First-principles data

CuBSTe [I212121] / DFT-PBEsol (remark: doubtful) / static k value: 12
(10-10) ZnTe surface [P63mc], film thickness 3.7 Å / DFT-PBEsol / surface energy σ: 0.3 J m-2; vs experimental value: ZnTe (F-43m): surface energy 0.56 J/m² ((110) face, fracture energy, fracture experiments)